First-principles data

formula & symmetry & theory & absorption of a small sphere in water (400 to 700 nm) [μm²/μm³] & absorption of a small sphere in water (700 to 1350 nm) [μm²/μm³] \\
\hline
Al7 Ca3 Zn2 & R$\bar{3}$m & DFT (r2SCAN) & 13 & 3.7 \\